Computed values

1. TiTaMn₂ (space group Fm-3m): r2SCAN magnetic moment 0.15 μ_B/atom
2. NbVSe₄ (space group P-6m2): r²SCAN+rVV10 magnetic moment 0.31 μ_B/atom
3. Ba2Nd2Cu2Ti2O11 (space group P4/mmm): r2SCAN (remark: 4f moments left out) magnetic moment 0.00 μ_B/atom
4. WFe4 (space group Fmmm): r2SCAN (remark: the magnetic order is undecided) magnetic moment 0.00 μ_B/atom
5. rubidium ferrite (RbFeO₂) (space group P2₁): r²SCAN+U magnetic moment 0.00 μ_B/atom
6. SbB₂O₃F₃ (space group P1): r²SCAN+rVV10 magnetic moment 0.00 μ_B/atom
7. Ca2TiSe4 (space group Pbca): r2SCAN magnetic moment 0.00 μ_B/atom
8. Sr₂TeO₅ (space group I4/mcm): r2SCAN magnetic moment 0.00 μ_B/atom
9. Ni₂O(OH)₂ (space group R-3m): r²SCAN+U+rVV10 magnetic moment 0.00 μ_B/atom
10. FePd₆Sn (space group Fm-3m): r2SCAN magnetic moment 0.00 μ_B/atom
11. Li₂Co₂Pt₅Ga₃ (space group P4/nmm): r2SCAN (remark: the magnetic order is undecided) magnetic moment 0.29 μ_B/atom
12. Ca₃₈Mn₇Bi₁₅N₁₅ (space group P4/mmm): r²SCAN+rVV10 magnetic moment 0.00 μ_B/atom
13. Hf₂W₄Co₆Si (space group R-3m): r2SCAN magnetic moment 0.00 μ_B/atom
14. Cu7Ge8Sb5S24 (space group P1): optB86b-vdW magnetic moment 0.00 μ_B/atom
15. nickel(II) stannate (NiSnO₃) (space group R-3): r²SCAN+U magnetic moment 0.00 μ_B/atom
16. Al3MoSi2O10 (space group Pm): r2SCAN magnetic moment 0.00 μ_B/atom
17. LuScCr₄Si₄ (space group C2/m): r2SCAN magnetic moment 0.00 μ_B/atom
18. Pt₄Si (space group P2₁/m): r2SCAN magnetic moment 0.00 μ_B/atom
19. Co₂ClF₃ (space group P-1): r²SCAN+U+rVV10 magnetic moment 0.25 μ_B/atom
20. RuIrSe₄ (space group Pnma): r2SCAN magnetic moment 0.00 μ_B/atom
21. HfZnSi₂ (space group Pmm2): r2SCAN magnetic moment 0.00 μ_B/atom
22. HgIn₂Te₃I₂ (space group C2): r²SCAN+rVV10 magnetic moment 0.00 μ_B/atom
23. Zn₂In₂NbN₅ (space group R-3m): r2SCAN magnetic moment 0.00 μ_B/atom
24. BaMg₂Te₃ (space group P-3m1): r2SCAN magnetic moment 0.00 μ_B/atom
25. BiPt₃O₄ (space group Pm-3n): PBEsol magnetic moment 0.00 μ_B/atom
26. Bi2TeSe6 (space group Pnma): r²SCAN+rVV10 magnetic moment 0.00 μ_B/atom
27. SmBiMoO₅ (space group P4/m): r²SCAN+rVV10 (remark: 4f moments left out; the magnetic order is undecided) magnetic moment 0.00 μ_B/atom
28. LuNbO₃ (space group Pbcm): r²SCAN+rVV10 magnetic moment 0.00 μ_B/atom
29. Sr₃PtN₂S₂ (space group P-1): r2SCAN magnetic moment 0.00 μ_B/atom
30. Li₃BaHoO₄ (space group Pnma): r2SCAN (remark: 4f moments left out) magnetic moment 0.00 μ_B/atom
31. Y₃Fe₄Ni₂Ge₆ (space group I4/mmm): PBEsol magnetic moment 0.00 μ_B/atom
32. Y₄GaN₅ (space group R-3m): r2SCAN magnetic moment 0.00 μ_B/atom